With LAK, we obtain for Co₄AlSi₃Ge₄ (I-42m) (remark: doubtful: it includes the strain energy of another functional's geometry) a ΔH_mix relative to CoSiGe (P4/nmm) and CoAlGe (P4/nmm) of -9.508 meV atom⁻¹.
Calculations on Co₂AlSiGe₂ (P-4m2) with HSE (remark: doubtful: it includes the strain energy of another functional's geometry) yield a ΔH_mix relative to CoSiGe (P4/nmm) and CoAlGe (P4/nmm) of -18.78 meV atom⁻¹.
Calculations on Co₄Al₃SiGe₄ (I-42m) with LAK (remark: doubtful: it includes the strain energy of another functional's geometry) yield a ΔH_mix relative to CoSiGe (P4/nmm) and CoAlGe (P4/nmm) of -3.708 meV atom⁻¹.